Computed values

Task: estimate the r2SCAN result for LaSb2O4Cl in P4/mmm.
Answer: electron effective mass m* 0.30 mₑ

Task: estimate the r2SCAN+rVV10 result for magnesium metagermanate ilmenite (-1% uniaxial strain along [0001]).
Answer: electron effective mass m* 0.35 mₑ

Task: estimate the PBEsol result for Mg3CdO4 in Pmmm.
Answer: electron effective mass m* 0.27 mₑ

Task: estimate the r2SCAN+D3(BJ) result for C12H10I2ZnN2O4 in P-1.
Answer: electron effective mass m* 2.54 mₑ